Fm-3m Rh(111) on I-42d SiO2(100) | r2SCAN+rVV10 | interface dipole (ID): -0.57 eV
Pn-3m Cu2O(110) on R3m GeTe(11-20) | r2SCAN+rVV10 | interface dipole (ID): -0.05 eV
I41md NbAs(001) on I-42d CuBSe2(110) | r2SCAN+rVV10 | interface dipole (ID): -0.05 eV
NbP(001) on ferroelectric orthorhombic HfO<sub>2</sub>(100) | r2SCAN+rVV10 | interface dipole (ID): 0.09 eV
SrS(100) on PbS(100) | r2SCAN+rVV10 | interface dipole (ID): -0.92 eV
Zr<sub>5</sub>Al<sub>3</sub>C(0001) on Na<sub>2</sub>Se(111) | r2SCAN+rVV10 | interface dipole (ID): 1.20 eV
F-43m GaN(111)A on F-43m SiC(111)B, fit 3 | r2SCAN+rVV10 | interfacial dipole step Δ<sub>dip</sub>: -0.10 eV
P63/mmc Cd(10-11) on F-43m CdSe(110) | r2SCAN+rVV10 | interface dipole (ID): -0.89 eV
P42/mnm TaO2(110) on Pnma Sr3SiO(010) | r2SCAN+rVV10 | interface dipole (ID): 1.40 eV
vertical ZrS<sub>3</sub>/SnS<sub>2</sub> heterostructure of monolayers | r2SCAN+rVV10 | interfacial dipole shift: -0.064 eV
Co<sub>2</sub>Al<sub>9</sub>(101) on WS<sub>2</sub>(0001) | r2SCAN+rVV10 | interface dipole (ID): -0.09 eV
LaZn<sub>5</sub>(10-10) on CaAgAs(10-10) | r2SCAN+rVV10 | interface dipole (ID): 0.32 eV
vertical antimonene/BiOBr heterostructure of monolayers | r2SCAN+rVV10 (remark: unreliable, as it has next to no gap) | interfacial dipole shift: 0.033 eV
AuSn(0001) on cubic CdSe(111)A | r2SCAN+rVV10 | interface dipole (ID): -1.11 eV
SrSiO<sub>3</sub>(10-1) on MgB<sub>4</sub>(100) | r2SCAN+rVV10 | interface dipole (ID): -0.59 eV
YIr<sub>2</sub>(111) on SiS<sub>2</sub>(100) | r2SCAN+rVV10 | interface dipole (ID): -0.81 eV